Computed values

formula & symmetry & case & theory & result \\
\hline
tungsten molybdenum silicide W$_2$MoSi$_6$ & C2/m, monoclinic & -0.5% isotropic strain within the (010) plane & rev-vdW-DF2 & N(E) within ~0.2 eV of E$_F$ 0.082 states/eV per atom \\
ZrSi$_7$C$_8$ & Pm, monoclinic & - & r2SCAN & static dielectric constant ε$_0$ 12.4 \\